Computed values

[DFT (r2SCAN)] Na2Li2B2O5 (Cmcm): average phonon frequency of the Na atoms = 193 cm⁻¹, average phonon frequency of the Li atoms = 453 cm⁻¹, average phonon frequency of the B atoms = 906 cm⁻¹, average phonon frequency of the O atoms = 483 cm⁻¹